Computed values

## atomic I adsorbed on Si-terminated TaSi2(10-12) precovered with 15.7 Si per nm², 1.53 nm² cell
rev-vdW-DF2 results
remark: the surface itself rearranges; the layer rearranges into a lower form than its reference; the layer is metastable
shortest I–Si bond length between adsorbate and surface: 2.50 angstrom

## atomic I adsorbed on Si-terminated MnP-type RhSi(011) (axes b < a < c) precovered with 8.8 I per nm², 1.58 nm² cell
rev-vdW-DF2 results
remark: the layer rearranges into a higher form than its reference, and a lower one may exist
shortest I–Si bond length between adsorbate and surface: 2.68 angstrom